crystal  symmetry  system  method  result
BeZnSnSiAs4  I-4  -  MACE-MPA-0 (machine-learned potential)  GH 31.65 GPa; aggregate Young's modulus Y (VRH) 82.23 GPa; second-order elastic constant C11 94.95 GPa; second-order elastic constant C12 51.87 GPa; second-order elastic constant C13 54.54 GPa; second-order elastic constant C33 103.4 GPa
MgLa2VO6  R-3  -  PBEsol+SOC  electronic density of states near the Fermi level (within about 0.2 eV) 0.460 states/eV per atom; maximum local spin moment 0.902 Bohr magnetons; magnitude of the largest atomic orbital magnetic moment 0.024 Bohr magnetons
Ga2Al5P4As3  R3m  -  PBEsol  E_f -0.47 eV atom⁻¹
RbTlPdF3Br  Pm  +1% isotropic strain within the (001) plane  DD-r²SCANH  theoretical lowest direct band-gap energy E_dir 4.553 eV
CsRbH2Cl4  I422  -  PET-OMat-S (machine-learned potential)  lowest q = 0 optical phonon frequency ν_opt (minus sign if imaginary) 38.37 cm⁻¹
ordered PbSe0.25Te0.75  Cmmm  -  PET-MAD-S 1.6 (machine-learned potential)  E_f -0.55 eV atom⁻¹
InTi2Mo  P4/mmm  -  LDA  volume per atom 16.6 Å^3/atom
SrGeSe2  Cm  -  vdW-DF-C09  conduction-band effective mass 0.51 m_0
ZrCoNiZn  F-43m  -0.5% strain applied along the [111] axis  LDA  volume per atom 13.0 Å^3/atom
BeZnSTe  R3m  -  PBEsol on HSE06 bands with spin–orbit coupling  basal-plane μp at 300 K 249.7 cm²/(V s); mobility of holes in the c direction at 300 K 66.13 cm²/(V s); hole mobility parallel to the applied stress at 300 K 66.13 cm²/(V s); average hole mobility perpendicular to the stress at 300 K 249.7 cm²/(V s)
TiSnSSe3  P3m1  at p = 1.5 GPa  HSE06  theoretical lowest direct band-gap energy E_dir 0.968 eV
Zr3S5Te  P3m1  ε = +3% along [11-20], all other strain components zero  r²SCAN+D3(BJ)  mean nearest-neighbour distance 2.597 Å; minimum first-shell coordination distance d_min of Te 2.891 Å; largest Te–ligand distance in the first coordination shell 2.919 Å
YTiAu2Ge2  P3m1  -  MACE-MPA-0 (machine-learned potential)  lowest q = 0 optical phonon frequency ν_opt (minus sign if imaginary) 60.83 cm⁻¹
NaLiIn2Te4  I-4  -  HSE06  theoretical lowest direct band-gap energy E_dir 2.172 eV
MgWPt2  P4/mmm  -  HISS  electronic density of states near the Fermi level (within about 0.2 eV) 0.406 states/eV per atom
AgCuAl2  Pmmm  -  PBEsol  volume per atom 14.7 Å^3/atom